Calculated properties

Compound & Case & Theory & Remark & Result \\
\hline
amorphous form of Ga$_{2}$O$_{3}$ & Ga atom (bonded to 5 O; 3.93 Å from the defect) at interstitial H (charge -1; as a hydroxyl; nearest metals Ga at 2.5 Å, Ga at 2.5 Å, Ga at 2.7 Å, Ga at 3.2 Å and Ga at 3.2 Å) & LAK on r2SCAN geometries & such values missed their lab check; a learned potential made the glass; metals trap two of the electrons & C_Q(⁷¹Ga) 9.8 MHz \\
single F atom inserted into amorphous Ru$_{80}$P$_{20}$ & mean of the supercells, without zero-point correction & RPBE on rescaled r2SCAN geometries & not checked against measurements; a most stable site has a host atom moved to another place, and a lower one may have been missed; leaves out a cell with no converged saddle; for H in metallic glasses such barriers are mostly above the measured ones; a learned potential made the glass & activation energy for diffusion 1.86 eV \\